First-principles data

ωB97M-V/SMD//B3LYP-D4 with no outer waters gives the dication [Ga(C2H3O3)(H2O)4]²⁺ in water (octahedral, singlet, ligand bound by 1 alcohol OH and 1 carboxyl O, protonated at coordinated alcohol O; ligand, in any protonation state: glycolate) an intrinsic atomic orbital charge on Ga of 1.40 e, an intrinsic atomic orbital charge on the glycolate ligand of -0.40 e, a mean intrinsic atomic orbital charge per water ligand of 0.25 e and an intrinsic atomic orbital charge on the most positive H of 0.460 e. ωB97M-V/SMD//B3LYP-D4 with no outer waters gives [GaF4(H2O)2]− in water (octahedral, singlet) an intrinsic atomic orbital charge on Ga of 1.40 e, a mean intrinsic atomic orbital charge per F ligand of -0.69 e, a mean intrinsic atomic orbital charge per water ligand of 0.17 e and an intrinsic atomic orbital charge on the most positive H of 0.432 e. ωB97M-V/SMD//B3LYP-D4 with no outer waters predicts that the aqueous species Ga(NH2OH)2(H2O)4³⁺ (octahedral, singlet, ligand bound by 2 O on N, protonated at amine N ×2; ligand, in any protonation state: hydroxylamine) has an intrinsic atomic orbital charge on Ga of 1.35 e, a mean intrinsic atomic orbital charge per NH2OH ligand of 0.34 e, a mean intrinsic atomic orbital charge per water ligand of 0.24 e and an intrinsic atomic orbital charge on the most positive H of 0.456 e. ωB97M-V/SMD//B3LYP-D4 with no outer waters predicts that [Ga(CH3N5)2(OH)2(H2O)2]+ in aqueous media (octahedral, singlet, ligand bound by 2 ring N, protonated at ring N ×2; ligand, in any protonation state: 5-aminotetrazolate) has an intrinsic atomic orbital charge on Ga of 1.23 e, a mean intrinsic atomic orbital charge per 5-aminotetrazolate ligand of 0.24 e, a mean intrinsic atomic orbital charge per hydroxide ligand of -0.55 e, a mean intrinsic atomic orbital charge per water ligand of 0.19 e and an intrinsic atomic orbital charge on the most positive H of 0.435 e.